RPBE run on C54 TiSi2, tantalum–vacancy pair moving on the titanium sublattice, path: the lowest for long-range travel (remark: a rival form or path lies close; not checked against measurements) finished: lowest eigenvalue of the saddle-point elastic dipole tensor relative to the orientation-averaged ground state (positive for lattice expansion) = 0.6 eV, middle principal value of the elastic dipole difference between the transition state and the orientational average of the ground state, positive for expansion = 9.7 eV, ΔP_max, largest principal elastic dipole of the transition state after subtracting the orientation-averaged ground-state dipole (positive for dilatation of the crystal) = 16.1 eV
DD-RSH-CAM run on Al7ScN8 [Cm], substitutional beryllium impurity at the aluminum site, alloy with ordered site occupancy, 2a crystallographic site with 4 adjacent nitrogen atoms, 1.91 Å away on average finished: r_min(Be–N), charge state q = +1 = 1.76 Å, displacement of Be from the lattice site in charge state +1 = 0.34 Å, r_min(Be–N), charge state q = 0 = 1.69 Å, displacement of Be from the lattice site in charge state 0 = 0.59 Å, r_min(Be–N), charge state q = -1 = 1.79 Å, displacement of Be from the lattice site in charge state -1 = 0.04 Å
DD-PBE0 run on F_i defect in amorphous In-Ga-Zn oxide, cation ratio In:Ga:Zn = 2:2:1, site where it relaxes to a fluoride ion in the -1 charge state, d(F–In) = 2.19, 2.25, 2.56 Å, E_F = E_C, μ_F = ½E(F2) (remark: a learned potential made the glass; not checked against measurements; one site in one model; includes a lasting rearrangement of the glass) finished: defect formation energy E^f[X^q] for q = -1 = -3.84 eV
HSE06 on r2SCAN geometries run on ZnO:Se (P63mc, [Se] = 2.6×10²¹ cm⁻³, 6.25% of O sites), regularly spaced neutral dopants, constrained to the pristine r2SCAN cell, no SO coupling (remark: not checked against measurements; the valence band edge is ill-defined) finished: energy of the lowest VBM-derived level in the doped crystal relative to the undoped VBM = -0.089 eV, lowest-sublevel spectral weight of the split valence band edge E_v = 58 %, doping-induced shift of the second-lowest VBM-derived level = 0.965 eV, spectral weight of the second-lowest VBM-derived level = 23 %
r2SCAN + one-dimensional multiphonon theory with HSE06 coupling run on o-HfO2 [Pca21], substitutional tantalum impurity at the hafnium site, net magnetization 0 μB (q = -3), 1 μB (q = -4) (remark: the repulsion is overstated; such values missed their lab check badly, and real capture can be far faster) finished: electron-capture cross section of the -3 charge state at 300 K, direct multiphonon process = 2.7e-22 cm²
ωB97M-V//PBE0-D3(BJ) run on gas-phase reaction GaHEt2 → GaEt2 + H (remark: not checked against measurements) finished: ΔH_diss(298 K) of the bond = 335.8 kJ/mol, Δ_rG (298 K, 1 bar) = 303 kJ/mol, Δ_rG (500 K, 1 bar) = 281 kJ/mol, Δ_rG (700 K, 1 bar) = 258 kJ/mol
TASK run on SiO2 on (110) silicon (model 2), Si dangling bond (backed by three Si, a centre of the Pb family) near the interface, 1.2 Å on the silicon side of interface no. 1 (remark: one site in one model; shallow levels aren't counted) finished: equilibrium charge state at E_F = E_VBM of Si = 0.00 e, equilibrium charge state at E_F = E_C in Si = -1 e
transition-state theory on optB88-vdW//r2SCAN+rVV10 run on amorphous Al2O3 with 7.2×10¹⁴ OH/cm², reaction [C2H5O]* + Mo(PhEt)2 → [C2H5O]Mo(PhEt)* + PhEt (Mo(PhEt)2 = bis(ethylbenzene)molybdenum) at a full inhibitor layer of ethanol (bound by EtOH + OH* → C2H5O* + H2O; 5.4 per nm²), 1.11 nm² supercell, gas pressure 10 Pa (remark: not checked against measurements; an unconfirmed saddle; one patch of a glass that a learned potential made; the slab has a lower form; with estimated vibrations) finished: log10 of the reactive uptake coefficient at 250 °C = -23.8